Computed values

hybrid DFT (HSE06) predicts that MgCd2SSe2 (space group Cmc21) has a volume of 27 Å³/atom.
DFT (r2SCAN) predicts that Cs2Rb2Na4Se3S (space group I4mm) has a volume of 32 Å³/atom.